formula; system; functional; remark; core-level Ir 4f7/2 binding energy (from the Fermi level, calibrated to one measured line) [eV]; core-level Ir 4f7/2 binding-energy shift (relative to the substrate's own line) [eV]; initial-state part of the Ir 4f7/2 shift (relative to the substrate's own line) [eV]; final-state (screening) part of the Ir 4f7/2 shift (relative to the substrate's own line) [eV]
Ir(111)-(2×2)-O (θ = 1/4, fcc sites); "surface Ir atom (bonded to 9 Ir, and to Cl of the adsorbate; 1.2 Å below the adsorbate-free surface's top heavy atom; one of 3 alike) beside reacted WOCl4 (split into Cl3OW (on Ir and O) and Cl (on Ir)), coverage = 0.98/nm2"; r2SCAN ΔSCF on r2SCAN+rVV10 geometries; "its lab check passed, but had no case like this; other products may be lower"; 60.55; -0.26; -0.29; 0.03